First-principles data

compound; system; functional; remark; total electron-impact ionization cross section at 10 eV [Å²]; total electron-impact ionization cross section at 12 eV [Å²]; total electron-impact ionization cross section at 15 eV [Å²]; total electron-impact ionization cross section at 20 eV [Å²]; total electron-impact ionization cross section at 30 eV [Å²]; total electron-impact ionization cross section at 50 eV [Å²]
gaseous SnCl2(py); name: dichloro(pyridine)tin; binary-encounter-Bethe (BEB) theory on Hartree-Fock orbitals with an ωB97M-V threshold; not checked against measurements; 0.325; 1.25; 4.17; 8.93; 15.6; 20.9